Calculated properties

an O vacancy with added NH near the interface of amorphous SiO2 on amorphous InGaZnO4 (model 2), 1.3 Å into the amorphous InGaZnO4 from interface 2 by r²SCAN (remark: one site in one model; a lower structure may be missing; includes a wider rearrangement of the stack; its depth differs with its charge; not checked against measurements) => dissociation energy into the defect plus a free NH radical (positive if bound), charge +2 conserved 1.63 eV
an O vacancy with added NH near the interface of amorphous Al2O3 on amorphous InGaZnO4, 6.4 Å into the amorphous InGaZnO4 from interface 1 by r²SCAN (remark: one site in one model; the defect moves or rebonds away from this site; a lower structure may be missing; the passivant doesn't stay bonded at the defect; not checked against measurements) => dissociation energy into the defect plus a free NH radical (positive if bound), charge +2 conserved 0.95 eV
O vacancy with added NH near the a-HfO2/a-In2O3 interface, distance from interface 1 into the amorphous HfO2: 2.0 Å by HSE06 (remark: one site in one model; a lower structure may be missing; the passivant doesn't stay bonded at the defect; includes a wider rearrangement of the stack; not checked against measurements) => dissociation energy into the defect plus a free NH radical (positive if bound), charge +2 conserved 2.41 eV, energy released on binding a free NH radical with the Fermi level at the top of the amorphous In2O3 valence band 6.07 eV, NH binding energy E_b (vs. free radical, positive = bound, E_F at a-In2O3 midgap) 4.03 eV